Simulation summary

At the GGA-PBEsol level, Pd7Al (I4/mmm) (+1.6% biaxial strain in the (001) plane, other dimensions held) shows a density of states within about 0.2 eV of the Fermi level of 1.175 states/eV per atom and a mean in-plane stress, positive in tension of 6.077 GPa.
According to r²SCAN, Rh5Al3 (Cmmm) (+1% biaxial strain in the (001) plane) has a density of states within about 0.2 eV of the Fermi level of 0.538 states/eV per atom, an energy relative to the unstrained cell of 2.840 meV/atom and a mean in-plane stress, positive in tension of 3.403 GPa.
According to mBEEF, Ti3MoC3N (R3m) (-2.25% biaxial strain in the (10-10) plane) has a density of states within about 0.2 eV of the Fermi level of 0.353 states/eV per atom.
According to PBEsol+SOC, copper monotelluride (CuTe) (P42/mnm) has a density of states within about 0.2 eV of the Fermi level of 0.787 states/eV per atom.
At the MS1 level, Pb2TiBiSe6 (R-3) (-2% biaxial strain in the (0001) plane) shows a density of states within about 0.2 eV of the Fermi level of 0.465 states/eV per atom.
According to r²SCAN, Cr7Sn (Pm-3) (on the lattice of Cr7Ge) has a density of states within about 0.2 eV of the Fermi level of 0.795 states/eV per atom.
At the r2SCAN+rVV10 level, La3Hg2Sn4 (C2/m) shows a density of states within about 0.2 eV of the Fermi level of 0.354 states/eV per atom.
According to N12, CuAuIn3 (P2/m) (on the lattice of PdAuIn3) has a density of states within about 0.2 eV of the Fermi level of 0.415 states/eV per atom.
At the LAK level, PtPdSi (P4/nmm) shows a density of states within about 0.2 eV of the Fermi level of 0.172 states/eV per atom.
According to HSE12, Fe3Cu4 (R3) (+4.5% biaxial strain in the (10-10) plane, other dimensions held) (remark: doubtful: the cells may be in different spin or electronic states, so their differences needn't come from the stated change) has a density of states within about 0.2 eV of the Fermi level of 0.274 states/eV per atom, a spin polarisation near the Fermi level of -22.53 % and a largest spin moment on one atom of 3.355 μB.
According to r²SCAN, Pd2Si3 (P63/mmc) has a density of states within about 0.2 eV of the Fermi level of 0.252 states/eV per atom.
According to WC, In3AlSn4 (Cmmm) has a density of states within about 0.2 eV of the Fermi level of 0.500 states/eV per atom.
At the r2SCAN+SOC level, MoAu4 (I4/mmm) shows a density of states within about 0.2 eV of the Fermi level of 0.443 states/eV per atom.
According to LAK, Mg2PdAl (P4/mmm) (-3.6% uniaxial strain along [100], other dimensions held) has a density of states within about 0.2 eV of the Fermi level of 0.310 states/eV per atom, a mean Fermi velocity of 9.539 10⁵ m/s, an energy relative to the unstrained cell of 6.523 meV/atom and a uniaxial stress, positive in tension of -3.393 GPa.
According to HSE, Au3Cu (I4/mmm) has a density of states within about 0.2 eV of the Fermi level of 0.213 states/eV per atom, a mean Fermi velocity of 14.17 10⁵ m/s, a shear modulus (Hill average) of 24.70 GPa, a Young's modulus (Hill average) of 70.05 GPa, an elastic constant C11 of 156.8 GPa and an elastic constant C12 of 145.5 GPa.
According to r²SCAN, PtZn8 (I4/mmm) has a density of states within about 0.2 eV of the Fermi level of 0.239 states/eV per atom.
At the HSE level, MgHf2Pt4Zn (R-3m) (+2.4% uniaxial strain along [0001], other dimensions held) shows a density of states within about 0.2 eV of the Fermi level of 0.403 states/eV per atom, an energy relative to the unstrained cell of 7.580 meV/atom and a uniaxial stress, positive in tension of 5.649 GPa.
At the v2-sregTM level, ZrSnSe2Te2 (P-3m1) (-3% biaxial strain in the (0001) plane) shows a density of states within about 0.2 eV of the Fermi level of 0.328 states/eV per atom.
At the PBEsol+SOC level, MgSn2Bi2 (R-3m) shows a density of states within about 0.2 eV of the Fermi level of 0.416 states/eV per atom.
At the DFT-LDA level, Ru3PtNi2 (P3m1) shows a density of states within about 0.2 eV of the Fermi level of 1.291 states/eV per atom, a spin polarisation near the Fermi level of -34.52 %, a largest spin moment on one atom of 0.534 μB and an orbital moment of the most magnetic element of 0.039 μB.
At the GGA-PBEsol level, U2OsC2 (I4/mmm) shows a density of states within about 0.2 eV of the Fermi level of 1.583 states/eV per atom and a largest spin moment on one atom of 0.037 μB.
According to AM05, Ta6InBi (Pm-3) has a density of states within about 0.2 eV of the Fermi level of 1.218 states/eV per atom.
At the r2SCAN+rVV10 level, WTiS2Se2 (P-6m2) (-2.4% biaxial strain in the (0001) plane) (remark: doubtful: the average over energy may be far from the value at the Fermi level itself, and can even change the other way) shows a density of states within about 0.2 eV of the Fermi level of 0.341 states/eV per atom.
According to DFT-LDA, ThCr2Si2-type BaPd2As2 has a density of states within about 0.2 eV of the Fermi level of 0.432 states/eV per atom.
According to GGA-PBEsol, ScFeC2 (Amm2) (+0.8% biaxial strain in the (001) plane) has a density of states within about 0.2 eV of the Fermi level of 0.549 states/eV per atom, a mean Fermi velocity of 2.266 10⁵ m/s, a spin polarisation near the Fermi level of -26.42 %, a largest spin moment on one atom of 0.869 μB, a magnetocrystalline anisotropy (positive for an easy axis) of 0.006 meV/atom and a magnetocrystalline anisotropy per volume (positive for an easy axis) of 0.092 MJ/m³.
At the BLYP level, HfZrZn2Ga4 (I4/mmm) (+1% biaxial strain in the (110) plane) shows a density of states within about 0.2 eV of the Fermi level of 0.284 states/eV per atom.
According to DFT-LDA, BiRuF6 (R-3) has a density of states within about 0.2 eV of the Fermi level of 0.885 states/eV per atom, a spin polarisation near the Fermi level of -99.48 % and a largest spin moment on one atom of 0.790 μB.
At the GGA-PBEsol level, Cr3Ni (Pm-3n) (+1% biaxial strain in the (001) plane, other dimensions held) shows a density of states within about 0.2 eV of the Fermi level of 1.484 states/eV per atom, an energy relative to the unstrained cell of 4.222 meV/atom and a mean in-plane stress, positive in tension of 6.233 GPa.
According to DFT-LDA, Sc5Sb4S (I4/mmm) has a density of states within about 0.2 eV of the Fermi level of 0.295 states/eV per atom.
At the r²SCAN level, TiAu2Zn (P4/mmm) (on the lattice of TiAu2Al) shows a density of states within about 0.2 eV of the Fermi level of 0.501 states/eV per atom, a mean Fermi velocity of 5.922 10⁵ m/s, a spin polarisation near the Fermi level of 32.73 % and a largest spin moment on one atom of 0.901 μB.
According to HSE12s, phosphorus (P) (Im-3m) has a density of states within about 0.2 eV of the Fermi level of 0.398 states/eV per atom and a mean Fermi velocity of 18.66 10⁵ m/s.
According to SOGGA, MnNi5Ga4 (P4/mmm) (at 10 GPa) has a density of states within about 0.2 eV of the Fermi level of 0.506 states/eV per atom, a spin polarisation near the Fermi level of -8.07 % and a largest spin moment on one atom of 3.271 μB.